Computed values

(001) slab in vacuum with 6 cation layers cleaved from bulk α-PbO2-type TiO2 (space group Pbcn), 2×1 slab supercell, top and bottom each binding 2 HF per 50 Å² cell, (hkl) in the 4.5 × 5.5 × 4.9 Å setting
functional: r²SCAN+rVV10
remark: not checked against measurements
CN_eff (cation layer 1 from the surface, two-face average): 4.8
CN_eff (cation layer 2 from the surface, two-face average): 5.5
CN_eff (cation layer 3 from the surface, two-face average): 5.5

vacuum-separated HfO2 (100) slab containing 8 cation planes and constructed from the tetragonal structure (space group P42/nmc), clean (2×1) slab, indexed to a 3.6 Å × 3.6 Å × 5.2 Å cell
functional: r²SCAN+rVV10
remark: not checked against measurements; it may have no barrier to the lower form; only metastable
effective co-ordination number of cation layer 1, counting inwards from the face whose vacuum level is higher: 4.6
effective co-ordination number of cation layer 2, counting inwards from the face whose vacuum level is higher: 6.5
effective co-ordination number of cation layer 3, counting inwards from the face whose vacuum level is higher: 6.5
effective co-ordination number of cation layer 4, counting inwards from the face whose vacuum level is higher: 6.7
effective co-ordination number of cation layer 5, counting inwards from the face whose vacuum level is higher: 6.6
effective co-ordination number of cation layer 6, counting inwards from the face whose vacuum level is higher: 6.9

a free-standing (011) film of 8 cation layers cut from polar orthorhombic (Pca21) Hf0.5Zr0.5O2, polar axis c, Hf and Zr in alternate planes, with 1 × (O added as a peroxide) on each face per 37 Å² cell, faces named by its polarization as cut
functional: r²SCAN+rVV10
remark: not checked against measurements; the film left that phase as it relaxed, and what it became depends on the search
eff. coordination no., cation layer 1 from the positive-polarization side: 5.8
eff. coordination no., cation layer 2 from the positive-polarization side: 6.9
eff. coordination no., cation layer 3 from the positive-polarization side: 6.2
eff. coordination no., cation layer 4 from the positive-polarization side: 6.4
eff. coordination no., cation layer 5 from the positive-polarization side: 6.4
eff. coordination no., cation layer 6 from the positive-polarization side: 6.2

freestanding ZnO thin film with (100) surfaces and 8 cation layers derived from the Fm-3m rocksalt structure, cell: 2×2, cell area: 36 Å², H2O uptake: 2 per face per cell
functional: r²SCAN+rVV10
remark: not checked against measurements
CN_eff (cation layer 1 from the surface, two-face average): 4.5
CN_eff (cation layer 2 from the surface, two-face average): 5.9
CN_eff (cation layer 3 from the surface, two-face average): 6.0
CN_eff (cation layer 4 from the surface, two-face average): 6.0

(001) slab in vacuum with 8 cation layers cleaved from bulk α-PbO2-type GeO2 (space group Pbcn), Miller indices referred to a 4.3 × 5.3 × 4.8 Å cell, clean surface
functional: r²SCAN+rVV10
remark: not checked against measurements
CN_eff (cation layer 1 from the surface, two-face average): 4.8

free-standing (11-20) film of hexagonal La2O3, space group P-3m1, 12 cation layers thick, Miller indices referred to a 3.9 × 3.9 × 6.1 Å cell, clean surface
functional: r²SCAN+rVV10
remark: not checked against measurements
CN_eff (cation layer 1 from the surface, two-face average): 4.1
CN_eff (cation layer 2 from the surface, two-face average): 6.4
CN_eff (cation layer 3 from the surface, two-face average): 6.1
CN_eff (cation layer 4 from the surface, two-face average): 5.8
CN_eff (cation layer 5 from the surface, two-face average): 6.0
CN_eff (cation layer 6 from the surface, two-face average): 6.0